DFT results

## CdZnTe2 (#160), biaxially strained by -1% in the (0001) plane
PET-OMat-S (machine-learned potential) results
lowest optical phonon frequency at Γ (imaginary shown as negative): 33.54 cm^-1

## Sb2Te3 (#166), external pressure of 8 GPa
PET-OMAD-S+D3(BJ) (machine-learned potential) results
lowest optical phonon frequency at Γ (imaginary shown as negative): 72.50 cm^-1

## Ta3AlC (Pm-3m)
revPBE results
lowest optical phonon frequency at Γ (imaginary shown as negative): 127.9 cm^-1

## ZrN (#194), under uniaxial strain of -3% in the [1-100] direction
SevenNet-l3i5 (machine-learned potential) results
lowest optical phonon frequency at Γ (imaginary shown as negative): 166.7 cm^-1